First-principles data

Ga7BP8 [Pm, No. 6] / GFN1-xTB (tight binding) / bulk elastic modulus 75 GPa
BaPbHf2O6 [Pmm2, No. 25] / MACE-MPA-0+D3(BJ) (machine-learned potential) / bulk elastic modulus 161 GPa